Computed values

compound  space group  system  theory  remark  result
A15 Cr3Ge  -  As_Ge center, substituted fraction x = 1/8  r²SCAN  -  unit cell dimension a 4.545 angstrom; average nearest-neighbor distance at the 12-coordinate dopant site 2.539 angstrom; lattice volume change on a per-atom basis -0.070 %
Cd2HgSe3  R3  Ga substituting for Cd (site 2 of 2), 1 in 8  r2SCAN+D4  -  calculated HOMO-LUMO gap 0.000 eV
Cu2HfS2Se  C2/m  (001) surface, 13.3 Å film  HSE06  -  E_vac − E_CBM 3.50 eV
ordered Ta0.5Nb0.5W3  P4/mmm  neutral Ta_Nb center, 32-atom supercell, referenced to the pure elements  HSE06  doubtful: it includes the strain energy of another functional's geometry  defect formation enthalpy ΔHf -0.09 eV
Ti2Cu3Al  Cmmm  -  BEEF-vdW  -  net magnetization 0.24 μB per atom
Ti2Co  I4/mmm  (101) surface, 11.3 Å film  r²SCAN  -  net magnetization 0.22 μB per atom
Fe8Al3  R-3m  -  PBEsol+SOC  -  DOS near EF (about ±0.4 eV) 0.834 states/eV per atom; maximum spin magnetic moment on a single atom 2.307 μ_B; largest absolute orbital contribution to an atom's magnetic moment 0.063 μ_B
L12 Pt3Sn  -  Ge_Sn center, substituted fraction x = 1/8  GGA-PBEsol  -  energy of substitution 0.68 eV
ordered Sn0.5Ge0.5  P-4m2  neutral V_Ge center (next to 4 Sn), 32-atom supercell  HSE06  -  DOS near EF (about ±0.4 eV) 0.181 states/eV per atom
LaAgAl4Ge2  R-3m  -  mBEEF  -  calculated E_gap 0.00 eV
MnFe2Ni3  P4/nmm  (100) surface, 3.5 Å film  MEAM (force field)  -  E_surf 1.97 J m-2
Cr5Al  P4/mmm  -  r2SCAN+rVV10  doubtful  DOS near EF (about ±0.2 eV) 0.127 states/eV per atom; DOS spin polarization near EF -57.53 %; maximum spin magnetic moment on a single atom 2.664 μ_B
ordered Ga0.2Al0.8N(100) surface  I-4  slab thickness = 3.5 Å  HSE06  -  mean nearest-neighbour distance 1.802 angstrom; geometric slab thickness excluding atomic radii 2.373 angstrom; shortest interatomic distance d_min 1.726 angstrom
AuSnBi2(100) surface  Pmmn  slab thickness = 3.9 Å  HSE06  doubtful: it includes the strain energy of another functional's geometry  E_surf 0.35 J m-2
Ti3V3Pt2  R32  -  MACE-MPA-0 (machine-learned potential)  -  bulk modulus B0 161 GPa
FeCo4Pt  P6/mmm  -  HSE06  -  calculated E_gap 0.00 eV
Sc5Ga2Si  Fmmm  neutral Ga_i center, 32-atom supercell  HISS  -  DOS near EF (about ±0.4 eV) 0.542 states/eV per atom
V3W3Ge2  R32  -  r²SCAN  -  volume 14.2 Å^3/atom
K2ScBiTe4  P2/m  P substituting for Te (next to 2 Bi, 3 K and 1 Sc), 1 in 16  r²SCAN  -  unit cell dimension a 7.731 angstrom; lattice constant b 4.370 angstrom; unit-cell parameter c 8.532 angstrom; average nearest-neighbor distance at the 6-coordinate dopant site 3.084 angstrom; lattice volume change on a per-atom basis -1.532 %
CaPdBi  F-43m  -  r²SCAN  -  volume 25.8 Å^3/atom
Au4Ag3Sn2  C2/m  -  MS1  -  DOS near EF (about ±0.2 eV) 0.242 states/eV per atom
Ge3Si3N8  P-6  C substituting for Ge, 1 in 6  r²SCAN  -  calculated largest Eg near the Fermi energy 2.990 eV; calculated HOMO-LUMO gap 2.990 eV
Y4Ag2InGa  R-3m  -  HSE06  -  DOS near EF (about ±0.2 eV) 0.489 states/eV per atom
Ti3NbCo4Cu2  Amm2  -  vdW-DF2  doubtful: it includes the strain energy of another functional's geometry  mixing energy relative to Ti2Co2Cu and Nb2Co2Cu in the P4/mbm structure 2.334 meV per atom
C38-type manganese aluminum germanide(100) surface  -  slab thickness = 9.6 Å  GGA-PBEsol  -  E_surf 1.63 J m-2
Pt3In2  P63/mmc  Cu_Pt center, substituted fraction x = 1/24  GGA-PBEsol  -  energy of substitution 0.64 eV
TiGeO4  Cm  neutral V_O center (site 5 of 8), 36-atom supercell, referenced to the pure elements  r2SCAN+rVV10  -  defect formation enthalpy ΔHf 5.38 eV
TaSn3S8  P2/m  -  r2SCAN+D3(BJ)  -  unit cell dimension a 6.402 angstrom; lattice constant b 3.602 angstrom; unit-cell parameter c 11.71 angstrom
In7GaTe3Se5  P3m1  neutral Se vacancy (site 2 of 5), 48-atom cell  HSE06+D3(BJ)  -  calculated largest Eg near the Fermi energy 0.707 eV; calculated HOMO-LUMO gap 0.707 eV
CoPdNi3  R3m  -  GGA-PBEsol  -  isotropic aggregate VS 3.169 km s⁻¹; ΘD (elastic) 468.6 K
Ti3InN(100) surface  C2/m  slab thickness = 13.3 Å  HSE06  -  calculated E_gap 0.00 eV
CuTiGe  P63mc  -  PET-OMAD-S (machine-learned potential)  -  stiffness matrix element C44 82.71 GPa; Poisson's ratio (Voigt–Reuss–Hill average) 0.264; vL (polycrystal) 5.709 km s⁻¹; isotropic aggregate VS 3.232 km s⁻¹; ΘD (elastic) 442.9 K